DFT results

formula & symmetry & case & theory & result \\
\hline
ordered PtSe$_{0.5}$S$_{0.5}$ & Fmmm & uniaxial strain ε = -2.25% along [100] & PET-OMAD-S (machine-learned potential) & volume 19.5 Å³ per atom \\
Al$_{2}$NP & R3m & pressure: 2.5 GPa & r2SCAN & lattice constant a 3.433 Å; lattice constant c 17.27 Å; density 2.797 g/cm³; mean distance to the nearest neighbour 2.014 Å; shortest distance from N to its first shell of neighbours 1.888 Å; longest distance from N to its first shell of neighbours 2.049 Å \\